First-principles data

| Crystal | Case | Method | Remark | Result |
|---|---|---|---|---|
| SiO2 (amorphous, 4.1 surface OH per nm²) | C atom (in C2H5S; bonded to 2 H, C and S) of the adsorbed product of the step OH* + EtSH → SEt* + H2O, coverage = 0.69/nm2 | PBEsol ΔSCF on r2SCAN+rVV10 geometries | not checked against measurements; one small patch, and a learned potential made the glass; the surface is metastable, as it has a lower form; the product may have lower forms | core-level C 1s binding-energy shift (relative to C bonded to 2 H, C and S in gaseous EtSH) -0.43 eV |
| adsorbate-free Ru(0001) | C atom (in C8H10ORu; bonded to H, 2 C and Ru; one of 5 alike) of reacted RuCpEt(CO)2 (split into C8H10ORu (on Ru) and CO (on Ru)), coverage = 0.99/nm2 | PBEsol ΔSCF on r2SCAN+rVV10 geometries | not checked against measurements; other products may be lower; a charge-transfer final state, so the main line may lie higher | core-level C 1s binding-energy shift (relative to C bonded to H, 2 C and Ru in gaseous RuCpEt(CO)2, after adding the adsorbate-free surface's work function) -0.92 eV |
| pristine (0001) facet of α-phase Al2O3 | C atom (bonded to 3 H and Si; one of 3 alike) of intact adsorbed SiMe3(NMe2), coverage = 0.73/nm2 | PBEsol ΔSCF on r2SCAN+rVV10 geometries | not checked against measurements | C 1s binding energy shift vs. C bound to 3 H and Si in gas-phase DMATMS -0.32 eV |
| β-Si3N4(0001) surface with 6.0 NH2 and 6.0 NH groups per nm² | C atom (in C13H17HfO; bonded to H, 2 C and Hf; one of 8 alike) of the adsorbed product of the step N-H* + Hf(MeCp)2Me(OMe) → N-Hf(MeCp)2(OMe)* + CH4, coverage = 0.67/nm2 | PBEsol ΔSCF on r2SCAN+rVV10 geometries | not checked against measurements; the product may have lower forms | core-level C 1s binding-energy shift (relative to C bonded to H, 2 C and Hf in gaseous Hf(MeCp)2Me(OMe), 1.42, 1.42 and 2.50 Å from its heavy neighbours) -1.05 eV |
| clean m-ZrO2(-111) | C atom (in C2H6N; bonded to 3 H and N; one of 2 alike) of the adsorbed product of the step Hf(NMe2)4 → Hf(NMe2)3* + NMe2*, coverage = 0.75/nm2 | HSE06 ΔSCF on r2SCAN+rVV10 geometries | not checked against measurements; the product may have lower forms | C 1s XPS peak shift in binding energy, with C bonded to 3 H and one N in vapor-phase Hf(NMe2)4 set to zero -1.24 eV |
| clean m-HfO2(-111) | C atom (bonded to H, 2 C and Ru; one of 7 alike) of intact adsorbed Ru(EtCp)2, coverage = 0.76/nm2 | HSE06 ΔSCF on r2SCAN+rVV10 geometries | not checked against measurements | core-level C 1s binding-energy shift (relative to C bonded to H, 2 C and Ru in gaseous Ru(EtCp)2, 1.43, 1.43 and 2.18 Å from its heavy neighbours) 0.14 eV |
| bare Mo(110) | C atom (in C2H6Al; bonded to 3 H and Al) of the adsorbed product of the step AlMe3 → AlMe2* + Me*, coverage 0.89 per nm² | r2SCAN ΔSCF on r2SCAN+rVV10 geometries | not checked against measurements; the product may have lower forms | C 1s core-electron binding energy shift (ΔCEBE) relative to C attached to 3 H and Al in an isolated Al(CH3)3 molecule, once the adsorbate-free surface's work function is added -1.51 eV; initial-state part of the C 1s shift (relative to C bonded to 3 H and Al in gaseous AlMe3, after adding the adsorbate-free surface's work function) 0.63 eV; final-state (screening) part of the C 1s shift (relative to C bonded to 3 H and Al in gaseous AlMe3, after adding the adsorbate-free surface's work function) -2.14 eV |
| dimerized Si(100) (2×1) fully covered by OH/H pairs, one per dimer, with the OH groups in line along one side of the row | C atom (bonded to 3 H and C; one of 3 alike) of intact adsorbed GaEt3, coverage = 0.85/nm2 | r2SCAN ΔSCF on r2SCAN+rVV10 geometries | not checked against measurements | shift in carbon 1s binding energy from that of carbon bonded to 3 H and one C in gaseous triethylgallium (TEG) -1.54 eV; initial-state part of the C 1s shift (relative to C bonded to 3 H and C in gaseous GaEt3) -0.33 eV; final-state (screening) part of the C 1s shift (relative to C bonded to 3 H and C in gaseous GaEt3) -1.21 eV |